We ran HSE06 on r2SCAN geometries on an O atom (bonded to 1 In, 1 Ga and 1 Zn; 3.09 Å from the defect) at an O vacancy (charge 0; the missing O was bonded to 2 In and 2 Ga; nearest metals In at 1.6 Å, Ga at 2.0 Å, Ga at 2.4 Å, In at 2.6 Å and Zn at 2.9 Å) in amorphous InGaZnO4 (remark: such values missed their lab check; a learned potential made the glass) and found that its C_Q(¹⁷O) is 4.31 MHz.